Simulation summary

monoclinic hafnia, hydrogen interstitial defect adjacent to hafnium-site lanthanum (H$_{i}$–La$_{Hf}$), charge +1, spin 1/2, about C1 symmetry, nucleus: Hf with 7 O at 2.03 to 2.23 Å, 3.1 Å from the atom with the most spin by HSE06 (remark: the isotropic part lacks core polarization) => ¹⁷⁷Hf HFC principal value A$_{ii}$ (lowest in magnitude) -7.17 MHz, intermediate-magnitude principal value of the ¹⁷⁷Hf hyperfine tensor -7.32 MHz, largest-magnitude principal value of the ¹⁷⁷Hf hyperfine tensor -8.27 MHz